{"compound": "2H-MoTe2", "space_group": "P63/mmc", "system": "interstitial Mn", "method": "DD-RSH-CAM", "remark": "this charge state isn't settled", "shortest Mn–Te separation, defect charge +1 [Å]": 2.78, "shortest Mn–Mo separation, defect charge -1 [Å]": 2.43}
{"compound": "hydroxylated monoclinic HfO2(-111), with 2.3 terminal OH and 2.3 bridging OH per nm²", "system": "band of the Hf-O stretch of OH bonded to Al and Hf (one mode per cell) at the reacting site after the step O-H* + AlMe3 → O-AlMe2* + CH4, 1.3 nm² cell", "method": "r2SCAN+rVV10", "remark": "such values missed their lab check in r2SCAN+rVV10; the product may have lower forms; less sure, as it couples to atoms that were held", "harmonic vibrational wavenumber ν̃ [cm⁻¹]": 409, "harmonic frequency with H replaced by D [cm⁻¹]": 385}